Simulation summary

Formula	Symmetry	Case	Method	Result
Al4P3As	P3m1	-	GFN1-xTB (tight binding)	single-crystal elastic constant C44 28.54 GPa; VRH Poisson's ratio 0.284; Vickers hardness predicted by an empirical model 5.258 GPa; polycrystalline longitudinal sound velocity 6.580 km s⁻¹; aggregate shear-wave velocity VS 3.613 km s⁻¹; Debye temperature (elastic) 431.5 K
AlAs₄GaMgSn	I4̄, #82	4 GPa	HSE06	dilatation ΔV/V -5.474 %
AlAsGa₃N₃	Pm, #6	-	r2SCAN	DOS within ~0.4 eV of EF 0.045 states/eV per atom
Cu₂MgS₂	R3̄m, #166	-	revTPSS	computed minimum direct band gap 0.773 eV
CuNiP₂Y	I4̄m2, #119	-	PBEsol	DOS within ~0.2 eV of EF 0.493 states/eV per atom; direction-averaged Drude plasma frequency 4.497 eV; ab-plane unscreened plasma frequency 3.746 eV; c-axis unscreened plasma energy 5.708 eV; bulk resistivity × MFP, directional mean 11.81 10⁻¹⁶ Ω m²; bulk resistivity × MFP, basal plane 18.65 10⁻¹⁶ Ω m²
ordered W₀.₅Mo₂.₅Al	P4̄m2, #115	-	r2SCAN	ΔHf -0.2 eV atom⁻¹
AgF₆Ti	P1̄, #2	biaxially strained by +1.5% in the (001) plane, cell otherwise fixed	PBEsol	magnetic moment per atom 0.1 μB/atom
MgRh₅	P6̄2m, #189	biaxially strained by +2% in the (0001) plane, cell otherwise fixed	N12	DOS within ~0.2 eV of EF 1.393 states/eV per atom; strain energy per atom 15.87 meV atom⁻¹; mean in-plane stress σ∥ (positive = tensile) 8.442 GPa